Computed values

Calculations on the reaction Mo(CO)6 → MoC6O6(NH2)* (in which the surface's Si-N bond parts, with what it took from the surface in brackets) at a full inhibitor layer of 1,2,4-triazole (bound by triazole + NH2* → C2H2N3* + NH3; 3.4 per nm²), less one molecule per cell, on a-Si3N4 slab terminated by NH2 (4.3 nm⁻²) and NH (4.3 nm⁻²) (1.16 nm² cell) with rev-vdW-DF2//r²SCAN+rVV10 (remark: not checked against measurements; its edge-sharing tetrahedra may be unusually reactive; one patch of a glass that a learned potential made; the slab has a lower form) yield an energy of the transition state with respect to the separated reactants of 1.46 eV, an activation energy E_a referenced to the adsorbed state of 2.07 eV, a shift of the transition-state energy by the inhibitor, inhibited less uninhibited surface, each at its best site of 0.42 eV and a reaction energy before product desorption, relative to the separated reactants of -0.16 eV.
Calculations on the reaction Al-O + NH3 → Al-NH2 + H-O of one molecule with one Al-O bond in glassy Al2O3 (at one 1.88 Å bond picked for a low transition state, with the attacked Al bonded to 5 O, and the leaving O to 3 Al at angles of 94° and 131° to the bond) with r²SCAN+rVV10 (remark: barely checked against measurements; a learned potential made the glass; other bonds change too; probably about 0.2 eV too low, to judge by coupled cluster on molecules; the search is unsure in glasses with a metal; the attacked bond doesn't fully break) yield an energy of the transition state with respect to the separated reactants (free molecule and glass) of 0.37 eV.
With HSE06-D3(BJ)//r²SCAN+rVV10, we obtain for the reaction Mo(cht)(CO)3 → Mo(cht)(CO)2* + CO (Mo(cht)(CO)3 = tricarbonyl(cycloheptatriene)molybdenum) at a full inhibitor layer of bis(dimethylamino)dimethylsilane (bound by SiMe2(NMe2)2 + H* → SiC4H12N* + C2H7N; 2.1 per nm²), less one molecule per cell, on amorphous SiO2 film surface with an areal OH density of 4.1/nm² (1.45 nm² cell) (remark: not checked against measurements; a lower path may exist; an unconfirmed saddle; one patch of a glass that a learned potential made; the reference layer relaxed to a lower form; the slab has a lower form) an energy of the transition state with respect to the separated reactants of 0.92 eV, an activation energy E_a referenced to the adsorbed state of 1.78 eV and a shift of the transition-state energy by the inhibitor, inhibited less uninhibited surface, each at its best site of 0.36 eV.
Calculations on the reaction Hf(NMe2)4 → C8H23HfN4* + H* (by C-H scission; Hf(NMe2)4 = tetrakis(dimethylamido)hafnium) at a full inhibitor layer of (diethylamino)trimethylsilane (bound by SiMe3(NEt2) → SiC7H18N* + ½ H2; 2.0 per nm²) on W(110) (clean surface) (1.48 nm² cell) with r²SCAN+rVV10 (remark: not checked against measurements; an unconfirmed saddle; the inhibitors move aside, over an unknown barrier) yield an energy of the transition state with respect to the separated reactants of 0.65 eV, an activation energy E_a referenced to the adsorbed state of 1.49 eV and a shift of the transition-state energy by the inhibitor, inhibited less uninhibited surface, each at its best site of 4.27 eV.
With r²SCAN+rVV10, we obtain for the reaction Ru(chd)(CO)3 → Ru(chd)(CO)2* + CO* (Ru(chd)(CO)3 = tricarbonyl(1,3-cyclohexadiene)ruthenium) at a full inhibitor layer of aniline (bound by aniline → C6H6N* + ½ H2; 1.9 per nm²), less one molecule per cell, on Ru(0001) (clean surface) (1.57 nm² cell) (remark: not checked against measurements) an energy of the transition state with respect to the separated reactants of -4.44 eV, an activation energy E_a referenced to the adsorbed state of 0.05 eV, a shift of the transition-state energy by the inhibitor, inhibited less uninhibited surface, each at its best site of -0.37 eV and a reaction energy before product desorption, relative to the separated reactants of -4.88 eV.
Calculations on the reaction [C6H6N]* + MoO2Cl2 → Cl* + [C6H6N]MoO2Cl at a full inhibitor layer of aniline (bound by aniline + OH* → C6H6N* + H2O; 4.2 per nm²) on amorphous HfO2 film surface with an areal OH density of 6.7/nm² (1.19 nm² cell) with optB88-vdW//r²SCAN+rVV10 (remark: not checked against measurements; an unconfirmed saddle; one patch of a glass that a learned potential made) yield an energy of the transition state with respect to the separated reactants of 0.25 eV and an activation energy E_a referenced to the adsorbed state of 0.83 eV.
With r²SCAN+rVV10, we obtain for the reaction Ru(tmm)(CO)3 → Ru(tmm)(CO)2* + CO* (Ru(tmm)(CO)3 = tricarbonyl(trimethylenemethane)ruthenium) at a full inhibitor layer of butanethiol (bound by BuSH → C4H9S* + ½ H2; 6.1 per nm²) on Cu(111) (clean surface) (1.48 nm² cell) (remark: not checked against measurements; a structure isn't fully relaxed; a surface atom is drawn up, over an unknown barrier; from a constrained structure, not a true saddle; the inhibitors move aside, over an unknown barrier) an energy of the transition state with respect to the separated reactants of 4.01 eV, an activation energy E_a referenced to the adsorbed state of 4.33 eV and a shift of the transition-state energy by the inhibitor, inhibited less uninhibited surface, each at its best site of 4.77 eV.